r2SCAN+rVV10 run on PbGeO3 [P-31c, trigonal] finished: D_calc = 7.25 g/cm^3, decomposition energy (negative if stable) = -16 meV/atom, cohesive energy per atom = 4.83 eV per atom [expt.: PbGeO3 (phase not stated): density = 6.54 g/cm³ (single crystal)]
HSE run on CoSbO4 [I41md, tetragonal] finished: theoretical smallest direct gap = 3.49 eV, D_calc = 6.71 g/cm^3